| Formula | Case | Method | Remark | Intrinsic coercive field from the path's steepest slope (forward) [MV/cm] | Intrinsic coercive field from the path's steepest slope (backward) [MV/cm] |
|---|---|---|---|---|---|
| polar orthorhombic (Pca21) ZrO2 with Sn on 25% of the cation sites | stress-free, one quasi-random Zr24Sn8O64 cell, uniform polarization reversal through the tetragonal structure | LDA | the same calculation in r2SCAN+rVV10 missed its lab check; real films switch at far lower fields | 10.3 | 7.3 |
| wurtzite-type Al₀.₇₅Sc₀.₂₅N with lanthanum substituted on 16.7% of the cation sites | (0001) layer under equibiaxial strain of -1%, one Al₂₈Sc₁₂La₈N₄₈ special quasi-random cell, domain-wall-free polarity inversion through the h-BN-like layered structure | LDA | the same calculation in r2SCAN+rVV10 missed its lab check; real films switch at far lower fields | 27.0 | 29.5 |
| polar orthorhombic (Pca21) ZrO2 with Ga on 6.25% of the cation sites and Ta on 6.25% of the cation sites | stress-free, one quasi-random Zr28Ga2Ta2O64 cell, uniform polarization reversal through the tetragonal structure | PBEsol | the same calculation in r2SCAN+rVV10 missed its lab check; real films switch at far lower fields | 5.3 | 7.5 |
| La/Ta co-substituted Pca2₁ Hf₀.₅Zr₀.₅O₂ (La on 12.5% of cation sites, Ta on 12.5% of cation sites) | stress-free cell, one SQS of composition Hf₁₂Zr₁₂La₄Ta₄O₆₄, uniform +P to -P reversal, polar ↔ spacer layers | PBEsol | the same calculation in r2SCAN+rVV10 missed its lab check; the polar phase is strongly distorted; the saddle didn't fully converge; real films switch at far lower fields | 4.0 | 7.2 |